First-principles data

LDA run on WRhCu2 in P4/mmm finished: energy of formation = 0.33 eV per atom
rVV10 run on Ta5VC6 in P-3m1 (remark: doubtful: it includes the strain energy of another functional's geometry) finished: energy of formation = -0.51 eV per atom
PBEsol run on AlIn2As3 in P6322 finished: energy of formation = -0.04 eV per atom
r2SCAN+SOC run on TaVMoRu in P4mm finished: energy of formation = -0.32 eV per atom
SG4 run on BeZnS2 in Pmn2_1 finished: energy of formation = -0.86 eV per atom
SevenNet-l3i5 (machine-learned potential) run on FeNiCo2Ge8 in Immm (remark: doubtful: it relaxed to a cell whose proportions differ from the given one's by over 8%) finished: energy of formation = -0.08 eV per atom
HSE06 run on LaGa2Sb in P4/mmm finished: energy of formation = -0.64 eV per atom
SCAN run on SrMg2InSn in I4mm finished: energy of formation = -0.51 eV per atom
LDA run on Cs2AgAs in Cmcm (remark: doubtful: it includes the strain energy of another functional's geometry) finished: energy of formation = -0.39 eV per atom
HSE06+D3(BJ) run on Au2P2SeS3 in P1 finished: energy of formation = -0.09 eV per atom
LAK run on CdSnAs2 in P-4m2 finished: energy of formation = -0.20 eV per atom [expt.: CdSnAs2 (I-42d): formation enthalpy -60.7 kJ/mol, or -0.157 eV/atom]
OFR2 run on CsBrF2 in R-3m finished: energy of formation = -1.84 eV per atom
rSCAN run on YTiSe in P4/nmm (remark: doubtful: it includes the strain energy of another functional's geometry) finished: energy of formation = -1.20 eV per atom
HSE06 run on In6P3Sb2As in C2/m finished: energy of formation = -0.01 eV per atom
rev-vdW-DF2 run on Ag3TaSSe3 in R3m finished: energy of formation = -0.39 eV per atom
SevenNet-0 (machine-learned potential) run on RuCuAl2 in Cm (remark: doubtful: it relaxed to a cell whose proportions differ from the given one's by over 8%) finished: energy of formation = -0.53 eV per atom
N12 run on Ti3AlC in Pm-3m finished: energy of formation = -0.63 eV per atom
PET-OMat-S (machine-learned potential) run on PdLiIn2 in Fm-3m finished: energy of formation = -0.46 eV per atom
HSE06 run on TiNb2Al9 in Fmmm finished: energy of formation = -0.49 eV per atom
WC run on Sc2Hf3N4 in P-3m1 finished: energy of formation = -2.10 eV per atom
r2SCAN+SOC run on LaGaSi in Pmmm finished: energy of formation = -0.80 eV per atom
PET-MAD-S 1.6 (machine-learned potential) run on Ti2In in Cmcm finished: energy of formation = -0.20 eV per atom
PBEsol run on ordered Ba0.5Sr0.5Si2 in F-43m finished: energy of formation = -0.28 eV per atom
r2SCAN run on Ga3AlAsSb2P in Pm finished: energy of formation = -0.36 eV per atom
TPSS run on Y3ScC2Te2 in P3m1 (remark: doubtful: it includes the strain energy of another functional's geometry) finished: energy of formation = -1.03 eV per atom
HSE06 run on Ti4N in Pm-3m (remark: doubtful: it includes the strain energy of another functional's geometry) finished: energy of formation = -0.81 eV per atom
r2SCAN run on Sc6InGa2S3 in C2/m finished: energy of formation = -1.35 eV per atom
r2SCAN run on K6Au2SeS3 in R3 finished: energy of formation = -1.14 eV per atom
r2SCAN run on AlRuGa in Cmcm finished: energy of formation = -0.56 eV per atom
r2SCAN run on NaLi3TiS4 in P-43m finished: energy of formation = -1.52 eV per atom
SevenNet-0 (machine-learned potential) run on MoW2Co in Ama2 finished: energy of formation = -0.06 eV per atom
vdW-DF2 run on NiAgCu2 in P4mm (remark: doubtful: it relaxed to a cell whose proportions differ from the given one's by over 8%) finished: energy of formation = 0.11 eV per atom